| compound | symmetry | method | result |
|---|---|---|---|
| monoclinic nickel indium selenide (NiInSe2) | Cc | r²SCAN | stiffness matrix element C11 92.6 GPa; stiffness matrix element C12 36.7 GPa; stiffness matrix element C13 48.6 GPa; stiffness matrix element C22 87.4 GPa; stiffness matrix element C23 50.9 GPa; stiffness matrix element C33 71.7 GPa |
| NbPdPtAl | P4mm | r²SCAN | imaginary dielectric function ε2 (interband only) at 3 eV 12; imaginary dielectric function ε2 (interband only) at 5 eV 11 |